Calculated properties

According to DFT (r2SCAN), Mn3FeGe3 (Pm) has a mass density of 7.41 g cm⁻³, a ΔE vs. competing phases of 59 meV atom⁻¹, a cohesion energy of 3.81 eV/atom and a density of states at the Fermi level of 0.46 per eV per atom. At the DFT (r2SCAN) level, BaNiN (Pnma) shows a mass density of 5.86 g cm⁻³, a ΔE vs. competing phases of -46 meV atom⁻¹, a cohesion energy of 4.42 eV/atom and a density of states at the Fermi level of 0.12 per eV per atom. At the r2SCAN+U level, Ga2MoO6 (P-1) shows a mass density of 5.59 g cm⁻³. At the DFT (r2SCAN) level, Cr2Cu5Ga3 (P21/m) shows a mass density of 8.08 g cm⁻³, a ΔE vs. competing phases of 22 meV atom⁻¹, a cohesion energy of 3.58 eV/atom and a density of states at the Fermi level of 0.31 per eV per atom. According to r2SCAN+rVV10, Li2TlBi (P63/mmc) has a mass density of 7.84 g cm⁻³, a ΔE vs. competing phases of 33 meV atom⁻¹, a cohesion energy of 2.43 eV/atom and a density of states at the Fermi level of 0.01 per eV per atom. According to r2SCAN+U+rVV10, Cu2GeO4 (I41/a) has a mass density of 5.42 g cm⁻³ and a ΔE vs. competing phases of 145 meV atom⁻¹. According to DFT (r2SCAN), ZnGa2SnN4 (Pc) has a mass density of 6.37 g cm⁻³, a ΔE vs. competing phases of 5 meV atom⁻¹ and a cohesion energy of 4.06 eV/atom. According to DFT (r2SCAN), ZnGa2SiO6 (Aem2) has a mass density of 5.43 g cm⁻³, a ΔE vs. competing phases of 38 meV atom⁻¹ and a cohesion energy of 5.16 eV/atom. According to r2SCAN+rVV10, Cu3WSe5 (P312) has a mass density of 6.90 g cm⁻³, a ΔE vs. competing phases of 37 meV atom⁻¹, a cohesion energy of 4.10 eV/atom and a density of states at the Fermi level of 0.34 per eV per atom. At the DFT (r2SCAN) level, AsN (P213) shows a mass density of 5.34 g cm⁻³ and a cohesion energy of 3.50 eV/atom. According to DFT (r2SCAN), In3WO6 (Amm2) (no spin) has a mass density of 6.33 g cm⁻³, a cohesion energy of 5.06 eV/atom and a density of states at the Fermi level of 0.041 per eV per atom. According to r2SCAN+rVV10, Hf9Ta10O16H13 (I-4m2) has a mass density of 12.36 g cm⁻³, a ΔE vs. competing phases of 67 meV atom⁻¹, a cohesion energy of 6.57 eV/atom and a density of states at the Fermi level of 0.12 per eV per atom. At the DFT (r2SCAN) level, Ti3NbC4 (Cmmm) shows a mass density of 5.66 g cm⁻³, a ΔE vs. competing phases of 1 meV atom⁻¹, a cohesion energy of 7.29 eV/atom and a density of states at the Fermi level of 0.23 per eV per atom. According to DFT (r2SCAN), MoGe2 (molybdenum digermanide) (Fddd) has a mass density of 8.72 g cm⁻³, a cohesion energy of 4.46 eV/atom and a density of states at the Fermi level of 0.084 per eV per atom. Experiment gives MoGe2 (β, MoSi2 type, I4/mmm) a density of 8.91 g/cm³ (calculated from X-ray cell). At the DFT (r2SCAN) level, Mn3MoN4 (P3m1) shows a mass density of 6.84 g cm⁻³, a ΔE vs. competing phases of 7 meV atom⁻¹, a cohesion energy of 4.92 eV/atom and a density of states at the Fermi level of 0.10 per eV per atom. At the DFT (r2SCAN) level, BaAg4 (I4/mmm) shows a mass density of 7.59 g cm⁻³, a cohesion energy of 2.86 eV/atom and a density of states at the Fermi level of 0.235 per eV per atom. According to DFT (r2SCAN), Sr6Ni3O11 (Immm) has a mass density of 5.50 g cm⁻³ and a cohesion energy of 5.08 eV/atom. According to r2SCAN+rVV10, GeO2 (P41212) (no spin) has a mass density of 4.14 g cm⁻³ and a cohesion energy of 5.03 eV/atom. Experimentally, GeO2 (phase not stated) has a density of 4.228 g/cm³ (given as specific gravity). Experimentally, GeO2 (rutile, P42/mnm) has a cohesive energy of 4.928 eV per atom. According to DFT (r2SCAN), BaCu2S2 (I41/amd) has a mass density of 4.36 g cm⁻³, a ΔE vs. competing phases of 49 meV atom⁻¹ and a cohesion energy of 4.23 eV/atom. At the DFT (r2SCAN) level, RbAgFeF6 (Imma) shows a mass density of 4.14 g cm⁻³, a ΔE vs. competing phases of 26 meV atom⁻¹ and a cohesion energy of 3.80 eV/atom. According to DFT (r2SCAN), Ba3GaTiN4 (Cmcm) has a mass density of 4.83 g cm⁻³, a ΔE vs. competing phases of 141 meV atom⁻¹, a cohesion energy of 4.58 eV/atom and a density of states at the Fermi level of 0.10 per eV per atom. At the r2SCAN+rVV10 level, AlSb (aluminum antimonide) (F-43m) shows a mass density of 4.23 g cm⁻³, a ΔE vs. competing phases of -232 meV atom⁻¹ and a cohesion energy of 3.50 eV/atom. In the lab, AlSb (F-43m) shows a density of 4.26 g/cm³ (300 K) and a cohesive energy of 3.3 eV per atom (zincblende). At the r2SCAN+rVV10 level, Cu4SnTe4 (P-3m1) shows a mass density of 6.79 g cm⁻³, a ΔE vs. competing phases of 64 meV atom⁻¹, a cohesion energy of 3.41 eV/atom and a density of states at the Fermi level of 0.45 per eV per atom. According to r2SCAN+U, Ni2InGaO5 (P-1) has a mass density of 6.45 g cm⁻³ and a ΔE vs. competing phases of 36 meV atom⁻¹.